{"compound": "amorphous Al2O3 with 7.2 OH per nm²", "system": "tricarbonyl(trimethylenemethane)ruthenium adsorbed on a full inhibitor layer of acetylacetone (enol) (bound by Hacac + OH* → C5H7O2* + H2O; 3.6 per nm²), less one molecule per cell,, 1.11 nm² cell", "method": "transition-state theory on ωB97M-V//r2SCAN+rVV10", "remark": "not checked against measurements; one patch of a glass that a learned potential made; the slab has a lower form; with estimated vibrations", "log10(k_des/s⁻¹) for molecular desorption at 150 °C": 12.6}
{"compound": "AlN(0001), with NH2 on three in four of the top Al atoms and NH3 on the rest, carrying the product of Mo(CO)6 → Mo(CO)5* + CO", "system": "H2 adsorbed, in-plane cell area 1.00 nm²", "method": "transition-state theory on rev-vdW-DF2//r2SCAN+rVV10", "remark": "not checked against measurements; the polar slab has an unscreened field", "log10(k_des/s⁻¹) for molecular desorption at 150 °C": 11.9, "log10(k_des/s⁻¹) for molecular desorption at 250 °C": 11.9, "log10(k_des/s⁻¹) for molecular desorption at 350 °C": 11.9, "log10(k_des/s⁻¹) for molecular desorption at 450 °C": 11.9}
{"compound": "amorphous SiO2 with 4.1 OH per nm²", "system": "tetrakis(dimethylamido)hafnium adsorbed on a full inhibitor layer of butanoic acid (bound by nPrCOOH + OH* → C4H7O2* + H2O; 3.4 per nm²), less one molecule per cell,, 1.45 nm² cell", "method": "transition-state theory on HSE06-D3(BJ)//r2SCAN+rVV10", "remark": "not checked against measurements; one patch of a glass that a learned potential made; the slab has a lower form; with estimated vibrations", "log10(k_des/s⁻¹) for molecular desorption at 150 °C": 12.7}
{"compound": "Si(100)-(2×1), with one H on each dimer atom", "system": "aniline adsorbed, 1.18 nm² cell", "method": "transition-state theory on ωB97M-V//r2SCAN+rVV10", "remark": "not checked against measurements", "log10(k_des/s⁻¹) for molecular desorption at 150 °C": 11.9, "log10(k_des/s⁻¹) for molecular desorption at 250 °C": 12.7}